Computed values

## non-crystalline In–Ga–Zn oxide with [In]:[Ga]:[Zn] = 3:1:2, O atom (neighbours Ga at 1.85 Å (which has 4 O), Zn at 2.00 Å (3 O), In at 2.05 Å (5 O), Zn at 2.42 Å (6 O); 2.78 Å from the defect) at an O vacancy (charge 0; the missing O was bonded to 1 In and 2 Zn; nearest metals Zn at 1.7 Å, Zn at 1.8 Å, In at 1.8 Å, In at 3.2 Å and Ga at 3.5 Å)
LAK on r2SCAN geometries results
remark: such values missed their lab check; a learned potential made the glass
¹⁷O NMR quadrupolar coupling parameter C_Q: 3.98 MHz
quadrupolar asymmetry parameter η$_{Q}$: 0.75

## a-In-Ga-O (cation ratio In:Ga = 1:5), O atom (bonded to 1 In and 2 Ga at 1.83 to 2.11 Å), quenched sample no. 5, free of defects
HSE06 on r2SCAN geometries results
remark: such values missed their lab check; a learned potential made the glass
¹⁷O NMR quadrupolar coupling parameter C_Q: 5.14 MHz

## a-Ga-Zn-O (cation ratio Ga:Zn = 5:1), O atom (bonded to 2 Ga and 1 Zn at 1.84 to 1.92 Å), quenched sample no. 4, free of defects
r2SCAN results
remark: such values missed their lab check; a learned potential made the glass
¹⁷O NMR quadrupolar coupling parameter C_Q: 5.80 MHz
quadrupolar asymmetry parameter η$_{Q}$: 0.37

## a-Ga-Zn-O (cation ratio Ga:Zn = 2:1), O atom (bonded to 3 Ga; 3.96 Å from the defect) at an O vacancy with one H 3.4 Å away (charge +1; as H on metal; the missing O was bonded to 2 Ga and 1 Zn; the metals nearest to the vacant site are Ga at 1.7 Å, Ga at 2.0 Å, Zn at 2.1 Å, Ga at 3.3 Å and Zn at 3.4 Å)
HSE06 on r2SCAN geometries results
remark: such values missed their lab check; a learned potential made the glass
¹⁷O NMR quadrupolar coupling parameter C_Q: 6.46 MHz

## amorphous In-Ga-Zn oxide (In:Ga:Zn = 1:3:6), O atom (bonded to 2 Ga and 1 Zn; 3.16 Å from the defect) at an O vacancy (charge 0; the missing O was bonded to 2 Ga and 1 Zn; nearest metals Ga at 1.0 Å, Ga at 2.0 Å, Zn at 2.4 Å, Zn at 3.1 Å and Zn at 3.6 Å)
HSE06 on r2SCAN geometries results
remark: such values missed their lab check; a learned potential made the glass
¹⁷O NMR quadrupolar coupling parameter C_Q: 5.33 MHz

## amorphous In-Ga oxide (In:Ga = 2:1), O atom (bonded to 3 In and 2 Ga at 2.06 to 2.54 Å), defect-free, quenched sample 3
HSE06 on r2SCAN geometries results
remark: such values missed their lab check; a learned potential made the glass
¹⁷O NMR quadrupolar coupling parameter C_Q: -2.56 MHz

## amorphous Ga$_{2}$O$_{3}$, O atom (bonded to 3 Ga; 3.85 Å from the defect) at interstitial H (charge +1; as a hydroxyl; nearest metals Ga at 2.3 Å, Ga at 2.6 Å, Ga at 2.7 Å, Ga at 2.7 Å and Ga at 2.9 Å)
HSE06 on r2SCAN geometries results
remark: such values missed their lab check; a learned potential made the glass
¹⁷O NMR quadrupolar coupling parameter C_Q: 5.95 MHz

## a-Ga-Zn-O (cation ratio Ga:Zn = 1:1), O atom (bonded to 3 Ga and 1 Zn; to 2 Ga and 1 Zn without the defect; 2.44 Å from the defect) at an O vacancy holding two H (charge 0; as two H on metals; the missing O was bonded to 2 Ga and 1 Zn; nearest metals Ga at 1.8 Å, Ga at 1.9 Å, Zn at 2.4 Å, Zn at 2.6 Å and Ga at 3.4 Å)
r2SCAN results
remark: such values missed their lab check; a learned potential made the glass; includes a lasting rearrangement of the glass
¹⁷O NMR quadrupolar coupling parameter C_Q: 2.73 MHz
quadrupolar asymmetry parameter η$_{Q}$: 0.54

## a-In-Ga-O (cation ratio In:Ga = 3:1), O atom (bonded to 4 In; 3.57 Å from the defect) at an O vacancy holding one H (charge +1; as H on metal; the missing O was bonded to 3 In and 1 Ga; nearest metals In at 2.0 Å, In at 2.4 Å, Ga at 2.5 Å, In at 2.6 Å and In at 2.8 Å)
r2SCAN results
remark: such values missed their lab check; a learned potential made the glass; includes a lasting rearrangement of the glass
¹⁷O NMR quadrupolar coupling parameter C_Q: 1.12 MHz
quadrupolar asymmetry parameter η$_{Q}$: 0.87

## non-crystalline In–Ga–Zn oxide with [In]:[Ga]:[Zn] = 3:1:1, O atom (bonded to 2 In and 1 Zn; 2.70 Å from the defect) at an O vacancy holding two H (charge 0; as two H on metals; the missing O was bonded to 3 In and 1 Zn; nearest metals In at 2.1 Å, In at 2.1 Å, Zn at 2.3 Å, In at 2.5 Å and Zn at 2.9 Å)
r2SCAN results
remark: such values missed their lab check; a learned potential made the glass
¹⁷O NMR quadrupolar coupling parameter C_Q: 5.62 MHz
quadrupolar asymmetry parameter η$_{Q}$: 0.14

## a-In-Zn-O (cation ratio In:Zn = 1:3), O atom (bonded to 1 In and 3 Zn; 3.51 Å from the defect) at two interstitial H from a split H2 (charge 0; as one H on metal and a hydroxyl; the metals nearest to either H are Zn at 1.6 Å, Zn at 2.3 Å, Zn at 2.4 Å, Zn at 2.4 Å and Zn at 2.6 Å)
HSE06 on r2SCAN geometries results
remark: such values missed their lab check; a learned potential made the glass
¹⁷O NMR quadrupolar coupling parameter C_Q: -2.31 MHz

## amorphous In$_{2}$O$_{3}$, O atom (bonded to 4 In; to 3 In without the defect; 2.90 Å from the defect) at interstitial H (charge -1; as a hydroxyl; nearest metals In at 2.6 Å, In at 2.7 Å, In at 2.7 Å, In at 2.7 Å and In at 2.9 Å)
LAK on r2SCAN geometries results
remark: such values missed their lab check; a learned potential made the glass; it may ionize in a larger cell; metals trap two of the electrons, and in HSE06 such forms are almost never as stable as charge +1
¹⁷O NMR quadrupolar coupling parameter C_Q: 2.57 MHz